DFT results

crystal & system & method & remark & transition level above valence band of Si0.75Ge0.25 (+1/0) [eV] \\
\hline
regular Si-Si bond with added OH near the interface of SiO2 on Si0.75Ge0.25(001) strained to Si & distance from interface 1 into the Si$_{0.75}$Ge$_{0.25}$: 1.6 Å & HISS & one site in one model; one charge is only metastable; a lower structure may be missing; its depth differs with its charge; the same calculation in HSE06 missed its lab check & 1.53 \\